Simulation summary

Within one-shot HSE06 on r²SCAN+rVV10 orbitals and geometries, a free film of layered hexagonal (P63/mmc) GaN (bare, from bulk and surface energies alone) (remark: the same calculation in r2SCAN+rVV10 missed its lab check; rough under about 2 nm) is found to have a thickness below which it is more stable than the wurtzite (P63mc) phase (at that phase's density) of 0.85 nm.